Compound	Space group	Case	measured	Method	Remark	Result
HfLa3N2	I4/mmm, no. 139	-	-	DFT-r2SCAN	-	calculated band gap Eg 0.0 eV
Na2H16SO12	P-1, no. 2	(001) in-plane biaxial strain of +0.75%	-	HSE06+D3	-	calculated band gap Eg 7.1 eV
chalcopyrite silver gallium sulfide	I-42d, no. 122	-	refractive index = 2.4 (chalcopyrite)	TASK	-	strong optical absorption onset E_onset at 10 μm⁻¹ 3.565 eV; R at 589 nm 17.42 %; refractive index at 589 nm 2.433; extinction coefficient at 589 nm 0.000; refractive index at 193 nm 2.431; extinction coefficient at 193 nm 1.262
ZnRu4Ta3	R-3m, no. 166	-	-	DFT (LDA)	-	near-Fermi-level density of states (DOS, window half-width ≈ 0.2 eV) 0.545 states/eV per atom
Ag3V	I4/mmm, no. 139	-	-	HSEsol	not the ground state	calculated band gap Eg 0.0 eV
SnLi2MgSe4	I-4, no. 82	-	-	PET-MAD-S 1.6 (machine-learned potential)	without LO-TO splitting	highest phonon wavenumber at q = 0 (without LO–TO splitting) 343 cm^-1
Ti2PtTe6	C2/m	at 6 GPa	-	HSE06+D3(BJ)	doubtful: this method may have relaxed the cell to another structure than the given one	near-Fermi-level density of states (DOS, window half-width ≈ 0.2 eV) 0.333 states/eV per atom
Ta7V	R-3m	-	-	SevenNet-l3i5 (machine-learned potential)	-	formation energy per atom 0.0 eV atom⁻¹
Mg3Zn3Se5Te	P3m1	-	-	DFT-HSE06	-	calculated band gap Eg 1.7 eV
A15 Mo3Si	Pm-3n	-1.5% uniaxial strain along [001]	unstrained Mo3Si (A15, Pm-3n): density = 8.97 g/cm³ (from lattice constants, X-ray)	DFT-r2SCAN	-	mass density 9.046 g/cc; average distance from each atom to its closest neighbor 2.503 Å; shortest Mo–neighbor distance in the first coordination shell 2.408 Å; distance from molybdenum to the furthest atom in its first coordination sphere 2.995 Å; mean transverse normal strain 0.351 %
Al3Nb4	I4/mmm, no. 139	-	-	PET-OMat-S (machine-learned potential)	-	volume per atom 18 Å3/atom
C2H6Hg	P21/c, no. 14	-	-	r2SCAN+D3(BJ)	-	volume per atom 11 Å3/atom
Zn2Mg2TeS3	Cm, no. 8	-	-	DFT-r2SCAN	-	electron effective mass 0.20 mₑ
Pb4Mn	Fmmm, no. 69	(001) in-plane biaxial strain of -1%	-	DFT-r2SCAN	not the ground state	maximum spin magnetic moment on a single atom 3.919 μ_B; strain energy Es 2.204 meV/atom; direction-averaged in-plane stress σip (positive for tension) -0.946 GPa
MnAgNaTe2	Cm, no. 8	-	-	DFT-r2SCAN	-	net spin moment 0.0 Bohr magnetons per atom
Au4Pd3Ta2	C2/m, no. 12	-	-	AM05	doubtful: it includes the strain energy of another functional's geometry	formation energy per atom -0.3 eV atom⁻¹
NaTiS2	P-3m1	at 5 GPa	-	revTPSS	-	near-Fermi-level density of states (DOS, window half-width ≈ 0.2 eV) 0.519 states/eV per atom; mean Fermi speed 3.604 10⁵ m/s
indium niobate	P-1, no. 2	-	-	DFT-HSE06	-	mass density 6.543 g/cc; average distance from each atom to its closest neighbor 1.972 Å; a-axis lattice constant 7.016 Å; unit cell dimension b 7.101 Å; c lattice constant 7.212 Å
Au2AlGaO4	R-3m	-	-	DFT (LDA)	-	elastic tensor component C33 529.4 GPa; elastic tensor component C44 33.02 GPa; Poisson's ratio from the Hill-averaged bulk and shear moduli 0.342; vL (polycrystal) 5.370 km/s; aggregate shear-wave velocity VS 2.633 km/s; Debye temperature derived from elastic moduli 393.1 K
SiGe2N4	P21/m, no. 11	-	-	PET-OMat-S (machine-learned potential)	-	formation energy per atom -0.4 eV atom⁻¹
C12H12S4	P21/c, no. 14	at 4 GPa	-	r2SCAN+D3(BJ)	-	electron effective mass 5.63 mₑ
Ru2As2TeSe	P-1, no. 2	at 2 GPa	-	DFT-HSE06	-	volume per atom 18 Å3/atom
GaZn3In4Zr8	I4/mmm, no. 139	-	-	PET-OMat-S (machine-learned potential)	-	volume per atom 20 Å3/atom
Ni6TiP	P4/mmm, no. 123	-	-	DFT-r2SCAN	-	near-Fermi-level density of states (DOS, window half-width ≈ 0.2 eV) 0.534 states/eV per atom
Sr2Sb3AsP2	P1	-	-	DFT-PBEsol	-	near-Fermi-level density of states (DOS, window half-width ≈ 0.2 eV) 0.078 states/eV per atom
Ni3VSi2	P-6m2, no. 187	-	-	DFT-r2SCAN	-	formation energy per atom -0.3 eV atom⁻¹
PtSnTi2S8	P2/m, no. 10	(001) in-plane biaxial strain of +1%	-	r2SCAN+D3(BJ)	-	a-axis lattice constant 6.121 Å; unit cell dimension b 3.542 Å; c lattice constant 11.30 Å; mass density 4.516 g/cc; average distance from each atom to its closest neighbor 2.441 Å; shortest Sn–neighbor distance in the first coordination shell 2.521 Å
CoLa2CaSrTe2O12	R3, no. 146	-	-	r2SCAN+rVV10	-	volume per atom 13 Å3/atom
BeSnPAs	Cc	-	-	PET-OMAD-S (machine-learned potential)	-	volume per atom 21 Å3/atom
Ru2ScKO6	P4/mmm, no. 123	-	-	DFT-PBEsol	-	formation energy per atom -1.6 eV atom⁻¹
aluminum selenide	Pna21, no. 33	uniaxial [100] strain of -1.6%	-	DFT-r2SCAN	doubtful	electron effective mass 0.44 mₑ
Al2Cr3NbC2	P3m1, no. 156	-	-	MS-PBEl	-	near-Fermi-level density of states (DOS, window half-width ≈ 0.2 eV) 0.584 states/eV per atom